Calculated properties

r2SCAN meta-GGA predicts that Ag2CoY8 [C2/m] (+1.5% uniaxial strain along [001]) has a density of states N(E) averaged over approximately E_F ± 0.4 eV of 0.868 states/eV per atom, an E_strained − E_unstrained of 1.031 meV/atom and a uniaxial stress (tension positive) of 0.844 GPa.
DFT-LDA predicts that C14H14Cl2ZnN2O [P-1] (remark: doubtful) has an electron band mass of 5.42 m0.
revTPSS gives AsGa5P2Sb2 [I-4m2] a V/N of 24 Å^3/atom.
AM05 gives Au7Co3 [C2/m] (remark: doubtful: it includes the strain energy of another functional's geometry) an enthalpy of formation of 0.3 eV per atom.
M06-SX predicts that ZnCu2SiTe3S [Pc] has a computed E_gap of 1.4 eV.
AM05 gives Cd4S2SeTe [R3m] a density of states N(E) averaged over approximately E_F ± 0.2 eV of 0.164 states/eV per atom.
PET-OMat-S (machine-learned potential) gives FeInY3 [Pm-3m] a v_L (polycrystal) of 3.661 km s⁻¹, a v_t (polycrystal) of 1.750 km s⁻¹ and a θ_D from elastic constants of 194.7 K.
SevenNet-0 (machine-learned potential) predicts that Br2O6Sr [C2/c] has a G_H of 13.51 GPa, a Young's modulus (Voigt–Reuss–Hill average) of 34.54 GPa, a Voigt-Reuss-Hill Poisson ratio ν_VRH of 0.278, a v_L (polycrystal) of 3.473 km s⁻¹, a v_t (polycrystal) of 1.926 km s⁻¹ and a θ_D from elastic constants of 246.5 K.
HSE06 hybrid DFT predicts that cubic KO3Ta (+1% biaxial strain in the (110) plane) (remark: doubtful) has a hole eff. mass (directional harmonic avg.) of 1.448 m0.
PET-OMat-S (machine-learned potential) gives SSb [P6_3/mmc] an elastic constant C44 of 21.21 GPa, a Voigt-Reuss-Hill Poisson ratio ν_VRH of 0.353, a v_L (polycrystal) of 4.128 km s⁻¹, a v_t (polycrystal) of 1.970 km s⁻¹ and a θ_D from elastic constants of 232.2 K.
HSE06 hybrid DFT predicts that FeCuBi2O6 [R3] (remark: not the ground state; doubtful) has a maximum spin magnetic moment on a single atom of 3.848 μB.
GGA-PBEsol gives C6Si3Ti2V [P3m1] (+1% uniaxial strain along [11-20]) a density of states N(E) averaged over approximately E_F ± 0.4 eV of 0.310 states/eV per atom, an E_strained − E_unstrained of 1.005 meV/atom and a uniaxial stress (tension positive) of 2.894 GPa.
WC gives NbO8Ti3 [Cmmm] a magnetization M of 0.1 Bohr magnetons per atom.
HSE06 hybrid DFT gives In5SnSb2AsTe [P1] (+3% biaxial strain in the (001) plane) a computed E_gap of 0.0 eV.
SevenNet-l3i5 (machine-learned potential) gives Re2IrNi3Ga2 [P-4m2] (remark: doubtful: it relaxed to a cell whose proportions differ from the given one's by over 8%) an enthalpy of formation of -0.1 eV per atom.
rSCAN gives F6NiPb2 [P-3m1] (on the lattice of Ba2NiF6) a maximum spin magnetic moment on a single atom of 1.736 μB.
GGA-PBEsol predicts that F5NiRb2 [P4/mmm] (spins ferromagnetic) has a magnetization M of 0.0 Bohr magnetons per atom.
GGA-PBEsol predicts that Co3Ni3Ru [R3m] (+2.25% biaxial strain in the (0001) plane) has a magnetization M of 0.9 Bohr magnetons per atom.
GGA-PBEsol predicts that SSb4Sc5 [I4/m] has a density of states N(E) averaged over approximately E_F ± 0.2 eV of 0.294 states/eV per atom, a G_H of 42.67 GPa, a Young's modulus (Voigt–Reuss–Hill average) of 107.9 GPa, an elastic constant C11 of 164.4 GPa, an elastic constant C12 of 45.43 GPa and an elastic constant C13 of 22.45 GPa.
r2SCAN meta-GGA gives AgCsF6 [R-3] a V/N of 18 Å^3/atom.
rev-vdW-DF2 gives C2H6Cl5SeTa [Cmc21] (at 0.5 GPa) (remark: doubtful) an electron band mass of 4.47 m0.
EAM (force field) gives Co3FeTi4 [I4/mmm] (I4/mmm order with 42% unlike pairs) an E − E(P4/mmm ordering) of -3.390 meV/atom.
HSE06 hybrid DFT gives Cu3Ni2 [Immm] (-1% biaxial strain in the (100) plane) (remark: doubtful) a V/N of 12 Å^3/atom.
GGA-PBEsol predicts that Ni2PtSi4Ti [Pm] (-3% uniaxial strain along [001]) has a density of states N(E) averaged over approximately E_F ± 0.2 eV of 0.575 states/eV per atom.
r2SCAN meta-GGA gives Sn2Ti [Fddd] (on the lattice of MoSn2) a density of states N(E) averaged over approximately E_F ± 0.4 eV of 0.667 states/eV per atom, a G_H of 44.10 GPa, a Young's modulus (Voigt–Reuss–Hill average) of 116.0 GPa, a Voigt-Reuss-Hill Poisson ratio ν_VRH of 0.315, a v_L (polycrystal) of 4.642 km s⁻¹ and a v_t (polycrystal) of 2.413 km s⁻¹.
GGA-PBEsol predicts that CdCu2GeSe2Te2 [P1] (P1 order with 67% unlike pairs) has a V/N of 25 Å^3/atom.
PET-OMat-S (machine-learned potential) gives AlNbRh4 [F-43m] (on the lattice of NbCo4Al) a K_0 of 607 GPa.
r²SCAN+D3(BJ) predicts that COS [R3m] has a V/N of 21 Å^3/atom.
B1WC predicts that AcBiCd2O6 [R3] (R3 order with 50% unlike pairs) (remark: doubtful: it includes the strain energy of another functional's geometry) has an E − E(R3 order, 71% unlike pairs) of -3.954 meV/atom.
r2SCAN meta-GGA predicts that Ag3Cl5 [C2/m] (+3% uniaxial strain along [010], other dimensions held) has a computed E_gap of 0.0 eV.
TASK gives GaSe2 [P1] (+2.4% uniaxial strain along [100]) an electron band mass of 0.30 m0.
r2SCAN meta-GGA predicts that CuInSTe [R3m] (remark: doubtful) has an average Fermi velocity of 3.554 10⁵ m/s.